## Ag4C2OS5 (space group P1, no. 1)
r2SCAN results
mean nearest-neighbor distance dNN(S): 1.731 Å